DFT results

A (0001) slab of Ba12PtAu6 [R-3, No. 148] was studied in r²SCAN, where its r2SCAN-calculated hydrogen adsorption energy ΔE_H equals -0.44 eV.

The (102) surface of Fe2ReAl [P4/mmm] was studied in r²SCAN, where its r2SCAN-calculated hydrogen adsorption energy ΔE_H equals -0.89 eV, its r2SCAN-calculated sulfur adsorption energy ΔE_S equals -3.02 eV and its hydrogen adsorption energy minus sulfur adsorption energy with the r2SCAN meta-GGA functional equals 2.13 eV.

Within r²SCAN, a (112) slab of YNiGa4 [Cmcm, No. 63] is found to have a r2SCAN-calculated hydrogen adsorption energy ΔE_H of -0.53 eV, a r2SCAN-calculated nitrogen adsorption energy ΔE_N of -0.47 eV and a hydrogen adsorption energy minus nitrogen adsorption energy with the r2SCAN meta-GGA functional of -0.06 eV.

Within r²SCAN, a (114) slab of Ni4GeAs [Pnma, No. 62] (slab: large) is found to have a r2SCAN-calculated hydrogen adsorption energy ΔE_H of -0.73 eV, a r2SCAN-calculated nitrogen adsorption energy ΔE_N of 0.32 eV and a hydrogen adsorption energy minus nitrogen adsorption energy with the r2SCAN meta-GGA functional of -1.049 eV.

Within r²SCAN, a (100) slab of rock-salt tantalum monocarbide [Fm-3m, No. 225] is found to have a r2SCAN-calculated hydrogen adsorption energy ΔE_H of -0.03 eV, a r2SCAN-calculated chlorine adsorption energy ΔE_Cl of -1.55 eV and a hydrogen adsorption energy minus chlorine adsorption energy with the r2SCAN meta-GGA functional of 1.52 eV.

The (100) surface of K2AuAs [Cmcm] was studied in r²SCAN, where its r2SCAN-calculated hydrogen adsorption energy ΔE_H equals 0.80 eV, its r2SCAN-calculated oxygen adsorption energy ΔE_O equals 0.27 eV and its hydrogen adsorption energy minus oxygen adsorption energy with the r2SCAN meta-GGA functional equals 0.53 eV.

The (130) surface of YTa2N4 [Cmcm] was studied in r²SCAN, where its r2SCAN-calculated hydrogen adsorption energy ΔE_H equals 0.10 eV, its ΔE_ads(OH) at the r²SCAN level equals -1.065 eV and its E_ads(H) − E_ads(OH) (r²SCAN) equals 1.16 eV.

A (110) slab of Zr4Zn2O [Fd-3m, No. 227] (slab: large) was studied in r²SCAN, where its r2SCAN-calculated hydrogen adsorption energy ΔE_H equals -1.15 eV.

A (001) slab of Ta5GeB2 [I4/mcm, No. 140] was studied in r²SCAN, where its r2SCAN-calculated hydrogen adsorption energy ΔE_H equals -1.31 eV.

Within r²SCAN, a (0001) slab of Mn3Ir [P63/mmc, No. 194] is found to have a r2SCAN-calculated hydrogen adsorption energy ΔE_H of -0.647 eV, a ΔE_ads(CO) at the r²SCAN level of -2.18 eV and an E_ads(H) − E_ads(CO) (r²SCAN) of 1.53 eV.

Within r²SCAN, a (10-1) slab of Sn3Mo15Se19 [P21/m, No. 11] is found to have a r2SCAN-calculated hydrogen adsorption energy ΔE_H of 0.18 eV.

Within r²SCAN, a (100) slab of Hf3AlC [Cmcm, No. 63] (slab: large) is found to have a r2SCAN-calculated hydrogen adsorption energy ΔE_H of -1.089 eV.

Within r²SCAN, Tm3Pt5 [Cmcm, No. 63] is found to have a r2SCAN-calculated hydrogen adsorption energy ΔE_H of -0.70 eV, a ΔE_ads(CO) at the r²SCAN level of -1.629 eV and an E_ads(H) − E_ads(CO) (r²SCAN) of 0.93 eV.

Within r²SCAN, a (001) slab of LuTiSi [P4/nmm, No. 129] is found to have a r2SCAN-calculated hydrogen adsorption energy ΔE_H of -0.35 eV, a r2SCAN-calculated sulfur adsorption energy ΔE_S of -3.08 eV and a hydrogen adsorption energy minus sulfur adsorption energy with the r2SCAN meta-GGA functional of 2.74 eV.

Within r²SCAN, a (010) slab of Hf2TaC3 [Pnma, No. 62] is found to have a r2SCAN-calculated hydrogen adsorption energy ΔE_H of -0.089 eV.

A (100) slab of Zr2S3 [Fddd, No. 70] (slab: large) was studied in r²SCAN, where its r2SCAN-calculated hydrogen adsorption energy ΔE_H equals 0.31 eV, its ΔE_ads(OH) at the r²SCAN level equals -1.288 eV and its E_ads(H) − E_ads(OH) (r²SCAN) equals 1.60 eV.